Crystal & Symmetry & System & Theory & Remark & Result \\
\hline
xenotime-type LuAsO$_4$ & - & - & DFT (r2SCAN) & - & vibrational free energy at 50 K 73 meV atom⁻¹; vibrational free energy at 100 K 71 meV atom⁻¹; vibrational free energy at 200 K 62 meV atom⁻¹; vibrational free energy at 298 K 45 meV atom⁻¹; vibrational free energy at 600 K -41 meV atom⁻¹; vibrational free energy at 1000 K -210 meV atom⁻¹ \\
Ga$_4$CaSrO$_8$ & No. 44 & - & DFT (r2SCAN) & signs depend on the cell's orientation & piezoelectric constant e$_{15}$ -0.01 C/m2; piezoelectric constant e$_{24}$ -0.61 C/m2; piezoelectric constant e$_{31}$ 0.11 C/m2; piezoelectric constant e$_{32}$ 0.31 C/m2; piezoelectric constant e$_{33}$ -1.35 C/m2 \\
Ca$_5$As$_4$ & No. 64 & - & r2SCAN+rVV10 & - & rms vibrational amplitude of Ca in the a direction at 298 K 0.097 Å; RMS atomic displacement (Ca, b axis, 298 K) 0.106 Å; rms displacement of Ca along c at 298 K 0.101 Å; rms vibrational amplitude of As in the a direction at 298 K 0.096 Å; RMS atomic displacement (As, b axis, 298 K) 0.096 Å; rms displacement of As along c at 298 K 0.097 Å \\
Cr$_2$Cu$_3$CaSb$_2$O$_{12}$ & No. 201 & - & r2SCAN+U and HSE06 & - & static dielectric constant ε$_0$ 12.9 \\
Zn2SeS & R3m & electrons & HSE06 + SOC & - & thermoelectric power at 300 K and a carrier density of 1e+18 cm⁻³ -270 uV/K; thermoelectric power at 300 K and a carrier density of 1e+19 cm⁻³ -104 uV/K; thermoelectric power at 300 K and a carrier density of 1e+20 cm⁻³ -27 uV/K \\
takedaite (Ca$_3$B$_2$O$_6$) & - & - & DFT (r2SCAN) & - & rms displacement of Ca along c at 298 K 0.103 Å; rms thermal displacement of Ca atoms normal to the c axis at 298 K 0.079 Å; rms displacement of B along c at 298 K 0.092 Å; rms thermal displacement of B atoms normal to the c axis at 298 K 0.079 Å; rms displacement of O along c at 298 K 0.125 Å; rms thermal displacement of O atoms normal to the c axis at 298 K 0.084 Å \\
MgCdS2 & I-42d & at 300 K & DFT (r2SCAN) & - & lattice thermal conductivity κ$_L$ 8.4 W/m-K; lattice thermal conductivity κ$_l$ in the absence of isotopic disorder 8.6 W/m-K; lattice thermal conductivity at a crystallite size of 100 nm 3.3 W/m-K; lattice contribution to the thermal diffusivity 5.4 mm²/s; C$_V$ 1.56 MJ/(m³ K); C$_v$-weighted anharmonic phonon linewidth as % of frequency 1.4 \\
Pb4Zr3TiO12 & Pm & - & DFT (r2SCAN) & has imaginary modes & frequency of the most unstable phonon mode -41 cm^-1; frequency of the highest phonon mode 805 cm^-1 \\
ZrCuYS$_4$ & No. 74 & at 300 K & DFT (r2SCAN) & - & third-order anharmonic force in classically sampled thermal configurations as a percent of the harmonic force 19; four-phonon percentage of the total scattering rate of heat-carrying phonons 11; coherences' conductivity κ$_C$ as a percentage of total lattice thermal conductivity 8 \\
Pt$_3$Ni & No. 123 & - & DFT-PBEsol & - & intrinsic resistivity at 300 K 7.7 uOhm cm \\
Zr2Pd2InBi & I-42d & - & DFT (r2SCAN) & - & optical dielectric constant 20.9; ε$_0$ − ε$_∞$ 4.20; optical refractive index 4.57; birefringence magnitude 0.016; below-gap reflectance 0.411; electronic contribution to the polarizability 27.5 Å³ per formula unit \\
Al$_2$CaSi$_6$O$_{16}$ & No. 1 & - & DFT (r2SCAN) & - & electron Fröhlich parameter α$_e$ 2.46; electron-polaron binding energy E$_b$ 190 meV; polaron effective mass m*$_p$ (electron) 0.94 m0; valence-band Fröhlich constant 11.6; average longitudinal optical (LO) phonon energy 75 meV \\